r²SCAN+U gives a (131) slab of monoclinic CoMg5O6 (C2/m, no. 12) (CoMg5O6-terminated, with CoMg5O6 beneath, from the bulk band edges) an ionization potential of 4.70 eV.